## Cr2 Mo1 Si1 (space group No. 40)
PBEsol results
remark: doubtful: it includes the strain energy of another functional's geometry
energy of mixing from Cr3Si and Mo3Si in the Pm-3n structure: 51.87 meV/atom

## Cr3Mo3Si2 (space group R32)
LDA results
remark: doubtful: it includes the strain energy of another functional's geometry
energy of mixing from Cr3Si and Mo3Si in the Pm-3n structure: 44.93 meV/atom